DFT results

crystal  space group  system  method  remark  result
amorphous Al2O3 on amorphous InGaZn4O7  -  O atom (bonded to 2 Al at 1.84 to 1.89 Å and 1 Zn at 1.87 Å; 3.2 Å from the defect's centre; 0.3 Å into the amorphous Al2O3 from the interface) at C on O's site with added H (charge +3; 1.8 Å into the amorphous InGaZn4O7 from the interface) in a stack  HSE06 ΔSCF  atoms' shifts narrowly missed their lab check; one small model of the interface; includes a wider rearrangement of the stack; a lower structure may be missing  core-level O 1s binding-energy shift (relative to the same atom without the defect) 0.33 eV
3C-SiC  F-43m  P on Si's site, 3C polytype, charge +1, Td symmetry  HSE06 at r2SCAN's lattice  -  mean distance from P to 4 C neighbours (for the defect's P) 1.821 Å
amorphous Ga2O3  -  O atom (bonded to 3 Ga; 2.63 Å from the defect) at an O vacancy holding two H (charge +2; as one H on metal and a hydroxyl; the missing O was bonded to 4 Ga; nearest metals Ga at 1.8 Å, Ga at 2.1 Å, Ga at 2.2 Å, Ga at 2.4 Å and Ga at 3.3 Å)  HSE06 on r2SCAN geometries  such values missed their lab check; a learned potential made the glass  quadrupole coupling C_Q of ¹⁷O 6.32 MHz
amorphous InGaZnO4 surface at a coverage of 6.9 OH per nm²  -  surface Zn atom (bonded to 3 O, and to O of the adsorbate; 1.0 Å below the adsorbate-free surface's top heavy atom) beside the adsorbed product of the step O-Mg(C5H5)* + H2O → O-Mg(OH)* + CpH (earlier: MgCp2 binds at O-H and loses Cp as CpH), coverage 0.86 per nm²  r2SCAN ΔSCF on r2SCAN+rVV10 geometries  its lab check passed, but had no case like this; one small patch, and a learned potential made the glass; the surface is metastable, as it has a lower form; the product may have lower forms  core-level Zn 2p3/2 binding-energy shift (relative to the substrate's own line) -0.10 eV; initial-state part of the Zn 2p3/2 shift (relative to the substrate's own line) -0.56 eV; final-state (screening) part of the Zn 2p3/2 shift (relative to the substrate's own line) 0.46 eV
alpha-Si3N4  -  Nb incorporated on the Si sublattice (Nb_Si), on the 6c site with 4 N neighbours at a mean 1.74 Å  DD-RSH-CAM  this method missed its lab check on levels  emission width at 300 K (electron capture at charge +1) 0.69 eV
gas-phase ion-pair formation e⁻ + AsN → As⁻ + N⁺ + e⁻  -  parent molecule: arsenic mononitride  B2GP-PLYP-D3(BJ)//ωB97X-D3(BJ)  not checked against measurements  thermochemical threshold energy at 0 K 18.67 eV
product complex for the gas-phase ligand-exchange reaction ReCl5 + Si2H6 → ReHCl4 + SiH3SiH2Cl  -  triplet  ωB97X-D3(BJ)  -  Re-Cl distance (bond that the reaction breaks) 4.44 Å; Re-Cl Mayer bond order (bond that the reaction breaks) 0.03; Si-H distance (bond that the reaction breaks) 3.14 Å; Si-H Mayer bond order (bond that the reaction breaks) 0.00; Re-H distance (bond that the reaction forms) 1.63 Å; Re-H Mayer bond order (bond that the reaction forms) 0.89
interfacial diffusion of O along the N-terminated Cu(111)–TiN(111) coincidence boundary  -  matched at 4:3 surface cells, rotated by 30°, TiN strained by -2.4% and -2.4%  RPBE  the same calculation in r2SCAN missed its lab check; an idealized interface  migration barrier of the interstitial O (along [-101]) 0.40 eV; migration barrier of the interstitial O (along [1-21]) 0.40 eV